1. orthorhombic Mg3Ga2Al [Ibam, orthorhombic], (010) surface plane, 21.3 Å thick film: PBEsol (remark: doubtful) WF 3.61 eV
2. orthorhombic Cs4Au2AsP [Amm2, orthorhombic]: LDA atomic volume 32.4 A^3/atom
3. tetragonal SrScPt2In [I-4m2, tetragonal], zirconium substitutional on scandium (ZrSc), 1 out of 5: r²SCAN energy of substitution 0.53 eV
4. scheelite-type KTcO4 [I41/a, tetragonal], (001) surface plane, 9.4 Å thick film: HSE06 ionization potential (IP) 8.76 eV
5. LaNiCuGa [R3m]: PBEsol Debye temperature from elastic constants 269.3 K
6. monoclinic Co2SnGe [P21/c, monoclinic], (001) surface plane, 13.4 Å thick film: HSE06 electronic DOS in a window of about ±0.2 eV centered on the Fermi energy 0.356 states/eV per atom
7. GaAlNAs [Pmn21], (100) surface, 6.9 Å film: HSE06 ionization potential (IP) 5.59 eV
8. tetragonal CaMg5La4 [P4/mmm, tetragonal], (101) surface plane, 15.4 Å thick film: SevenNet-l3i5 (machine-learned potential) γ_surf 0.54 J/m^2
9. rhombohedral Sc5Hf3N8 [R-3m, rhombohedral], carbon substitutional on nitrogen (CN) (next to 2 Hf and 4 Sc), 1 out of 16: r²SCAN a-axis lattice constant 6.386 Å, lattice parameter c 15.64 Å, average bond length at the dopant site (6 nearest neighbors) 2.251 Å, ΔV_atom/V_atom 0.702 %
10. hexagonal SnAt2 [P63mc, hexagonal], atomically thin sheet, number of layers: 1: PBEsol conduction band minimum below the vacuum level 3.94 eV
11. tetragonal Mg4IrZn [I4/mcm, tetragonal], cobalt substitutional on iridium (CoIr), 1 out of 8: LDA electronic DOS in a window of about ±0.4 eV centered on the Fermi energy 0.428 states/eV per atom
12. triclinic Cd3STe2 [P1, triclinic], iodine substitutional on tellurium (ITe) (site 1 of 4), 1 out of 8: PET-OMAD-S (machine-learned potential) energy of substitution 0.01 eV